Computed values

* orthorhombic ZrAu3 (Pmmn): HISS+SOC computed band gap E_g 0.00 eV
* La2HfZrPt2 (Ibam): PET-MAD-S 1.6 (machine-learned potential) lowest Γ-point phonon frequency excluding acoustic modes (imaginary reported as negative) 46.82 cm-1
* orthorhombic beryllium silicon nitride(010) surface, slab thickness = 8.6 Å: HSE computed band gap E_g 4.81 eV
* orthorhombic CrAl (Pnma), neutral missing Cr atom (next to 8 Al and 6 Cr), cell size N_atoms = 32: LDA (remark: doubtful: the moment doesn't fit the electron count, so bands are partly filled on this k-mesh) total spin moment per cell 5.653 Bohr magnetons, highest spin moment of any atom 2.296 Bohr magnetons
* Sr5AgO6 (C2/m), (010) surface, 10.5 Å film: r²SCAN E_vac − E_F 2.46 eV
* orthorhombic Hf3ZrTi4Al6 (Imm2): r²SCAN E_form -0.47 eV atom⁻¹
* orthorhombic lead tetroxide (Pbam), Pt replacing Pb (site 2 of 2), 1/12 substitution: rev-vdW-DF2 substitution energy 2.66 eV
* Hf2Zr3N4 (P-3m1), (10-11) surface, 10.9 Å film: r²SCAN+SOC (remark: doubtful: it includes the strain energy of another functional's geometry) surface energy per unit area 2.20 J/m^2